A vacancy of Al next to a vacancy of N in wurtzite AlN (P63mc) (charge -1, spin 1/2, about Cs symmetry, nucleus: Al with 4 N at 1.85 to 1.91 Å, 3.03 Å from the atom with the most spin, mean of 2 alike) was studied in hybrid DFT (HSE06) (remark: the isotropic part lacks core polarization), where its isotropic ²⁷Al hyperfine coupling a equals 11.1 MHz and its axial ²⁷Al hyperfine coupling b (A∥ = a + 2b) equals 0.94 MHz.
gaseous Si(CF3)3⁻ (singlet, anion of: tris(trifluoromethyl)silicon) was studied in ωB97X-D3(BJ), where its zero-point energy equals 1.144 eV.
Within DFT (r2SCAN), the vacancy–Si complex (V_N–Si_N) in β-Si3N4 (on N bonded to 3 Si at 1.73 Å on average and N bonded to 3 Si at 1.74 Å on average, magnetization 1 μB per cell at charge +3 and 0 μB per cell at charge +2) (remark: the pair isn't bound at some charges; one charge would lose its carrier to a band; this method missed its lab check) is found to have a transition level above valence band (+3/+2) of -0.37 eV and a transition level below conduction band (+3/+2) of 5.36 eV.
The removal of one surface atom as CuBr(g) on initially bare Cu(100), after adsorbing 11.8 Br per nm² (1.01 nm² cell) was studied in RPBE//r2SCAN+rVV10 (remark: not checked against measurements; a rebuilt layer, which a real surface needn't reach; an upper bound), where its removal energy (at the easiest site found, with any ligands taken from the surface) equals 1.57 eV.
Within DFT (r2SCAN), wurtzite AlN alloyed with Be and Ti at 25% and 25% of the cation sites, respectively (cell and ions relaxed to zero stress, single Al24Be12Ti12N48 SQS cell) (remark: the same calculation in r2SCAN+rVV10 missed its lab check; linear only in small strains) is found to have an electromechanical coupling kt² of 13.7 %.
Zr2Cu (C2/m) (r2SCAN structure, axes b < c < a) was studied in r2SCAN + Boltzmann transport with a constant mean free path (remark: this method missed its lab check; the mean Hall coefficient's sign depends on the scattering that is assumed; the bands' parts of the mean Hall coefficient nearly cancel, so unequal scattering could change even its sign), where its ordinary weak-field Hall coefficient at 295 K (negative if electron-like) (averaged over directions) equals 0.138 ×10⁻¹⁰ m³/C.
Within transition-state theory on r2SCAN+rVV10, the reaction Hf(NMe2)4 → C8H23HfN4* + H* (by C-H scission; Hf(NMe2)4 = tetrakis(dimethylamido)hafnium) at a full inhibitor layer of trimethoxy(propyl)silane (bound by Si(nPr)(OMe)3 → SiC6H15O3* + ½ H2; 1.9 per nm²), less one molecule per cell, on bare Ru(0001) slab (1.57 nm² slab cell, gas phase at 10 Pa) (remark: not checked against measurements; an unconfirmed saddle; assumes that the H is carried off; with estimated vibrations) is found to have a log10 of the net rate per site in s⁻¹, ignoring competing reactions (150 °C) of 4.1, a log10 of the net rate per site in s⁻¹, ignoring competing reactions (250 °C) of 4.1 and a log10 of the net rate per site in s⁻¹, ignoring competing reactions (350 °C) of 4.0.
Within r2SCAN with a full core hole, an O atom (of a hydroxyl; neighbours Ga at 1.85 Å (which has 4 O), Zn at 2.12 Å (5 O); H at 0.968 Å; 0.97 Å from the defect) at interstitial H (charge +1; as a hydroxyl; nearest metals Ga at 2.4 Å, Zn at 2.5 Å, Zn at 2.8 Å, Zn at 2.9 Å and Zn at 2.9 Å) in amorphous InGaZnO_x (In/Ga/Zn molar ratio 1/3/2) (broadening of 1 eV, energy axis shifted so the ZnO peak matches experiment) (remark: such values missed their lab check; a learned potential made the glass) is found to have an onset of the O K-edge absorption (where the cross-section reaches 0.25 Mb) of 533.36 eV, a centroid of the O K-edge absorption (over 528 to 548 eV) of 539.37 eV, a peak energy of the O K-edge absorption (1st of 2 peaks) of 537.0 eV and a peak energy of the O K-edge absorption (2nd of 2 peaks) of 542.6 eV.
One He atom in SiO2 glass with six Si atoms per OH group (represented by Si36O75H6) was studied in transition-state theory on rev-vdW-DF2 on r2SCAN+rVV10 geometries (remark: not checked against measurements; the glass is a bond-switching model; uncertain by an order of magnitude or more; a real film may be far more permeable), where its log10 of the permeability in mol/(m s Pa) (dilute gas, 25 °C, median over 5 cells) equals -18.1, its log10 of the permeability in mol/(m s Pa) (dilute gas, 200 °C, median over 5 cells) equals -16.3 and its log10 of the permeability in mol/(m s Pa) (dilute gas, 400 °C, median over 5 cells) equals -15.3.
Within ωB97M-V//r2SCAN+rVV10, the reaction O-H* + Ru(EtCp)2 → O-Ru(EtCp)* + EtCpH (Ru(EtCp)2 = bis(ethylcyclopentadienyl)ruthenium) at a full inhibitor layer of butyl(dimethylamino)dimethylsilane (bound by SiMe2(nBu)(NMe2) + H* → SiC6H15* + C2H7N; 2.1 per nm²) on amorphous SiO2 surface with an OH density of 4.1 nm⁻² (cell footprint 1.45 nm²) (remark: not checked against measurements; an unconfirmed saddle; one patch of a glass that a learned potential made; the slab has a lower form) is found to have a transition-state energy (relative to the separated reactants) of 1.95 eV and an activation barrier (from the adsorbed state) of 2.81 eV.
An O atom (neighbours Zn at 1.93 Å (which has 4 O), In at 2.11 Å (5 O), In at 2.14 Å (5 O); H at 2.25 Å; 2.25 Å from the defect) at interstitial H (charge 0; as H on metal; nearest metals Zn at 1.7 Å, In at 2.5 Å, In at 2.7 Å, Zn at 2.9 Å and In at 3.1 Å) in amorphous InGaZnO_x (In/Ga/Zn molar ratio 4/1/1) was studied in HSE06 on r2SCAN geometries (remark: a learned potential made the glass; the structure isn't a minimum in HSE06; this form is never the stable one in HSE06), where its isotropic ¹⁷O hyperfine coupling equals -47.0 MHz, its principal ¹⁷O hyperfine value (smallest in size) equals -17.0 MHz, its principal ¹⁷O hyperfine value (middle in size) equals -18.0 MHz and its principal ¹⁷O hyperfine value (largest in size) equals -107 MHz.
The reaction O-H* + Si2Cl6 → O-Si(SiCl3)Cl2* + HCl (first ligand exchange; SiCl3 = trichlorosilyl) on m-HfO2(-111) surface with mixed hydroxylation, 2.3 bridging and 2.3 terminal OH per nm² (cell cross-section 1.31 nm² parallel to the surface) was studied in ωB97M-V//r2SCAN+rVV10 (remark: r2SCAN+rVV10 missed its lab check on barriers; a higher saddle may lie on the way; the saddle may be that of another motion), where its activation barrier (from an intermediate) equals 0.85 eV, its transition-state energy (relative to the separated reactants) equals -1.38 eV, its reverse barrier (from an intermediate) equals 1.60 eV and its overall barrier (largest rise from any state to a later one, desorption included) equals 1.35 eV.
gaseous MnO(OH)2⁻ (quintet, anion of: dihydroxooxomanganese) was studied in ωB97X-D3(BJ), where its lowest Hirshfeld spin population on one hydroxo ligand equals 0.08 and its highest Hirshfeld spin population on one hydroxo ligand equals 0.10.
Within DFT (r2SCAN), a Cu substitutional on Al in NiAl (Pm-3m, no. 221) (remark: not checked against measurements) is found to have a formation energy relative to that of Cu's most stable site (extreme Ni-rich limit, where a native defect costs no energy) of 0.00 eV, a formation energy relative to that of Cu's most stable site (extreme Al-rich limit, where a native defect costs no energy) of 1.27 eV and a formation energy relative to that of Cu's most stable site (chemical potentials midway between their two extremes) of 0.24 eV.
Within ωB97M-V//r2SCAN+rVV10, adsorption structure of NbCl5 on bare, non-hydroxylated m-ZrO2(-111) (adsorbed without dissociation, 0.75/nm²) (remark: not checked against measurements) is found to have an adsorption energy (negative if bound) of -3.63 eV.
Within BEEF-vdW on rescaled rev-vdW-DF2 geometries, W substituting for one Ir atom in the outermost plane of stepped Ir(211) (remark: the same calculation in rev-vdW-DF2 missed its lab check on pure metals) is found to have a substitution energy (W taken from solid W, Ir returned to solid Ir) of -0.16 eV and a segregation energy (from the like site 4.6 Å deep, negative if this site is favored) of 0.88 eV.